Q: What does r²SCAN give for ordered In₀.₂₅Al₀.₇₅P₀.₇₅Sb₀.₂₅ (Pmm2)?
A: The electron effective mass is 0.30 m_0.

Task: estimate the LAK result for Hf4Rh4Sb3As (P-43m) (remark: doubtful).
Answer: electron effective mass 0.36 m_0

Q: What does vdW-DF give for Cs2 Pt1 Te2 (Immm)?
A: The electron effective mass is 0.59 m_0.

Q: What does HSE06+D3(BJ) give for At3 P1 (R3̄)?
A: The electron effective mass is 0.33 m_0.

Q: What does GGA-PBEsol give for Rb2 Se1 Sn1 Te1 (P2₁/m)?
A: The electron effective mass is 0.35 m_0.

Q: What does HSE06+D3 give for monoclinic benzene (C₆H₆) (under biaxial strain of +3% in the (001) plane)?
A: The electron effective mass is 1.39 m_0.

Q: What does r²SCAN give for Ge2 Hf1 N8 Si3 (Pm)?
A: The electron effective mass is 0.41 m_0.

Q: What does r2SCAN+D3(BJ) give for orthorhombic HgO?
A: The electron effective mass is 1.17 m_0.